Calculated properties

orthorhombic Ge2SbAs3 (space group Pbam, No. 55) by r2SCAN meta-GGA → formation energy -0.06 eV per atom
monoclinic Nb2SiTe4 (space group P21/c, No. 14) by rev-vdW-DF2 → formation energy -0.48 eV per atom
RhSnSbO6 (space group Pc) by r2SCAN meta-GGA → formation energy -1.44 eV per atom
tetragonal intermetallic LaZn2Ga2 (space group I4/mmm, No. 139) by r2SCAN meta-GGA → formation energy -0.59 eV per atom
ScTc (space group Pm-3m) by r2SCAN meta-GGA → formation energy -0.01 eV per atom
MgSnO2F2 (space group Pmma) by r2SCAN meta-GGA → formation energy -2.83 eV per atom
orthorhombic sodium copper oxide Na4CuO3 (space group Immm, No. 71) by r²SCAN+U → formation energy -1.24 eV per atom
Cd3Te2S (space group P3m1) by r²SCAN+rVV10 → formation energy -0.56 eV per atom
trigonal LiMg6CoTa4O18 (space group P3, No. 143) by r²SCAN+rVV10 → formation energy -2.93 eV per atom
monoclinic magnesium hafnium zirconium nitride MgHfZrN3 (space group C2/m, No. 12) by r2SCAN meta-GGA → formation energy -1.73 eV per atom
tetragonal nickel scandium nitride NiSc4N3 (space group P4/nmm, No. 129) by r2SCAN meta-GGA → formation energy -1.69 eV per atom
monoclinic cerium hafnium oxide CeHf7O16 (space group P2, No. 3) by r2SCAN meta-GGA → formation energy -3.74 eV per atom
rhombohedral sodium calcium zirconium nitride NaCa3Zr4N8 (space group R-3m, No. 166) by r2SCAN meta-GGA → formation energy -1.56 eV per atom
trigonal sodium lutetium magnesium sulfide NaLuMg6S8 (space group P-3m1, No. 164) by HSE06 hybrid DFT → formation energy -1.66 eV per atom
trigonal tin bismuth antimonide SnBi2Sb2 (space group P-3m1, No. 164), nonmagnetic calculation by r²SCAN+rVV10 → formation energy 0.00 eV per atom
Rh2MnPb (space group Fm-3m) by r2SCAN meta-GGA → formation energy -0.28 eV per atom